Computed values

TlZn8Te6Se3 (P1, triclinic) | r²SCAN+rVV10 | magnetic moment per atom 0.00 μB/atom
Sr7Pd8AuF48 (P-1, triclinic) | DFT-r2SCAN (remark: the magnetic order is undecided) | magnetic moment per atom 0.02 μB/atom
LiTaS2 (R3m, rhombohedral) | HSE06+D3 | magnetic moment per atom 0.00 μB/atom
TaAu2 (P6_222, hexagonal) | DFT-PBEsol | magnetic moment per atom 0.00 μB/atom
K2PtO2 (I4/mmm) | r²SCAN+rVV10 | magnetic moment per atom 0.00 μB/atom
NaBeAs (P63/mmc) | r²SCAN+rVV10 | magnetic moment per atom 0.00 μB/atom
ScTaAl2 (I4/mmm, tetragonal) | DFT-r2SCAN | magnetic moment per atom 0.00 μB/atom
TiSi15C16 (P3m1, trigonal) | DFT-r2SCAN | magnetic moment per atom 0.00 μB/atom
zincblende GaN | r²SCANh | magnetic moment per atom 0.00 μB/atom
Li2YBiTe (P-3m1, trigonal) | r²SCAN+D4 | magnetic moment per atom 0.00 μB/atom
Sc4Ta2C5 (Cm) | DFT-r2SCAN | magnetic moment per atom 0.00 μB/atom
CdI (P-3m1, trigonal) | r²SCAN+rVV10 | magnetic moment per atom 0.00 μB/atom